Computed values

Calculations on a F substitutional on As in cubic ordered In0.75Al0.25As [P-43m, cubic] (ordered alloy) with DD-RSH-CAM yield a d_NN(F–Al) at q = +2 of 1.70 Å, a distance of the F atom from the lattice site, charge +2 of 0.73 Å, a d_NN(F–Al) at q = 0 of 1.71 Å and a distance of the F atom from the lattice site, charge 0 of 1.15 Å. Calculations on a F substitutional on N in monoclinic YAl3N4 [Cm, monoclinic] (ordered compound, not a random alloy, Wyckoff site 2a, 4 × Al at d_avg = 2.02 Å) with DD-RSH-CAM (remark: this charge state isn't settled) yield a d_NN(F–Al) at q = +2 of 1.92 Å, a distance of the F atom from the lattice site, charge +2 of 0.56 Å, a d_NN(F–Al) at q = 0 of 1.91 Å and a distance of the F atom from the lattice site, charge 0 of 1.08 Å.